DFT results

When the reaction Hf(cyclo[CCHCHCHCH])CpCl2* → HfCpCl2* + cyclo[CCHCHCHCH]* on Si-terminated HfSi(210) (axes b < c < a) is calculated with RPBE//rev-vdW-DF2 (remark: an adsorbate's ring lies on the surface, and has nearly left its metal; no saddle was found on the path), the energy barrier of the proposed pathway from the adsorbed reactant is 0.71 eV.